Computed values

According to r2SCAN meta-GGA, BaCa3Se4 (space group Imma) has a heat of formation of -2.3 eV atom⁻¹.

At the r2SCAN meta-GGA level, Ba1 Bi2 Li4 (space group R-3m, rhombohedral) shows a heat of formation of -0.8 eV atom⁻¹.